1. ordered Sn0.25Si0.75 (P3m1, No. 156), neutral V_{Sn} (site 1 of 3), 36-atom host supercell: SOGGA11 electronic DOS in a window of about ±0.4 eV centered on the Fermi energy 0.229 states/eV per atom
2. Ba3MgAg2 (P4/mmm, No. 123), (110) surface plane, 11.4 Å thick film: HISS (remark: doubtful: it includes the strain energy of another functional's geometry) surface energy σ 0.38 J/m²
3. Rb2HOCl (P2_1/m, No. 11), (100) surface plane, 12.5 Å thick film: PBEsol+D3(BJ) calculated band gap 3.14 eV
4. SrZnCdGa2 (C2, No. 5): r2SCAN meta-GGA atomic volume 21.8 A^3/atom
5. NiAu2Zn, film with its surfaces parallel to the (110) planes, around 8 angstroms thick, outermost gold swapped out for palladium: DFT (PBEsol) calculated band gap 0.00 eV
6. Sr3Nb2O8 (R-3m, No. 166): evGW0@r²SCAN strong-absorption onset (α = 10 μm⁻¹) 6.731 eV, R(589 nm) 9.587 %, 589 nm refractive index 1.897, k (589 nm) 0.000, 193 nm refractive index 2.548, k (193 nm) 0.017
7. BaIrNiAs2 (I-4m2, No. 119), (100) surface plane, 8.0 Å thick film: HSE06 hybrid DFT (remark: doubtful: it includes the strain energy of another functional's geometry) surface energy σ 0.50 J/m²
8. ZnGa4As4S (R3m, No. 160), (11-20) surface plane, 4.0 Å thick film: HISS+SOC (remark: doubtful: it includes the strain energy of another functional's geometry) surface energy σ 0.55 J/m²
9. A15 V3Ir (Pm-3n, No. 223), Pb_{V}, 1 out of 24: AM05 (remark: doubtful: it includes the strain energy of another functional's geometry) energy of substitution 2.74 eV
10. NbVO5 (P2_1/m, No. 11): N12 average electronic part of the relative permittivity 5.186, directionally averaged long-wavelength refractive index 2.277
11. Pt2InS3 (P-3m1, No. 164), Cd_{In}, doped with 25% cadmium: HSE06 hybrid DFT electronic DOS in a window of about ±0.4 eV centered on the Fermi energy 0.161 states/eV per atom
12. RbAuC2 (P4/mmm): SCAN calculated lowest direct bandgap 2.399 eV
13. Pd2NiSb6 (P-31m, No. 162), (11-20) surface plane, 13.2 Å thick film: r²SCAN+rVV10 electronic DOS in a window of about ±0.2 eV centered on the Fermi energy 0.389 states/eV per atom
14. A15 Nb3In, Mn_{Nb}, 1 out of 24: r²SCAN+rVV10 energy of substitution -0.03 eV
15. MnSbTe (P3m1, No. 156): rVV10 lattice parameter a 3.866 Å, c 5.906 Å, density 6.610 g cm⁻³, avg. NN distance rNN 2.693 Å, mean spacing of neighbouring layers 5.906 Å
16. Nb8Pt, film with its surfaces parallel to the (110) planes, approximately 14 Å thick: SOGGA electronic DOS in a window of about ±0.2 eV centered on the Fermi energy 1.050 states/eV per atom